DFT results

1. MgRhSb in F-43m: DFT-r2SCAN total magnetic moment per atom 0.00 μB per atom
2. Ba3Ru2O9 in R-3c, No. 167: DFT-r2SCAN total magnetic moment per atom 0.29 μB per atom